When the isolated neutral Mg–Hf diatomic system (collision: head-on, energy: CM frame, electronic state: lowest found) is calculated with scalar-relativistic MP2 (remark: not checked against measurements; lacks spin-orbit coupling, which matters here; less sure, as one determinant describes the pair poorly), the distance of closest approach (at 1 eV) is 2.424 Å.
We ran scalar-relativistic Hartree-Fock on the isolated neutral Pd–Pb diatomic system (collision: head-on, energy: CM frame, electronic state: lowest found) (remark: not checked against measurements) and found that its distance of closest approach (at 300 eV) is 1.017 Å, its distance of closest approach (at 1000 eV) is 0.760 Å and its distance of closest approach (at 3000 eV) is 0.558 Å.
We ran scalar-relativistic PBE0 on the isolated neutral C–Ti diatomic system (collision: head-on, energy: CM frame, electronic state: lowest found) (remark: not checked against measurements) and found that its distance of closest approach (at 1 eV) is 1.221 Å, its distance of closest approach (at 3 eV) is 1.171 Å, its distance of closest approach (at 10 eV) is 1.061 Å, its distance of closest approach (at 30 eV) is 0.908 Å, its distance of closest approach (at 100 eV) is 0.710 Å and its distance of closest approach (at 300 eV) is 0.523 Å.
We ran scalar-relativistic r2SCAN on the isolated neutral Rb–Rh diatomic system (collision: head-on, energy: CM frame, electronic state: lowest found) (remark: not checked against measurements) and found that its distance of closest approach (at 1 eV) is 1.887 Å, its distance of closest approach (at 3 eV) is 1.776 Å, its distance of closest approach (at 10 eV) is 1.594 Å, its distance of closest approach (at 30 eV) is 1.384 Å, its distance of closest approach (at 100 eV) is 1.130 Å and its distance of closest approach (at 300 eV) is 0.905 Å.